Simulation summary

tetragonal Mg6NiPtPd4 (space group I4/mmm, No. 139), +1.6% strain applied along the [001] axis | r2SCAN+SOC | average DOS within approximately ±0.4 eV of the Fermi level 0.284 states/eV per atom
orthorhombic MgScB4 (space group Pmmm, No. 47), 1/1 superlattice | r2SCAN | average DOS within approximately ±0.4 eV of the Fermi level 0.185 states/eV per atom | orientationally averaged unscreened plasma frequency 4.806 eV | directionally averaged resistivity–mean free path product 15.08 10⁻¹⁶ Ω m²